First-principles data

We ran DFT (PBEsol) on zinc at the coincidence-lattice interface of rhodium (111) with the nitrogen-terminated (0001) face of WC-type TaN (one impurity atom per 1.00 nm², near-coincidence match of 16:13 surface cells, in-plane rotation 13.9°, misfit accommodated by straining TaN 1.5% and 1.5%) (remark: not checked against measurements; an idealized interface, with no sites tried inside the TaN) and found that its lowest segregation energy, referenced to a substitutional site in bulk Rh (negative values favour segregation) is -0.48 eV.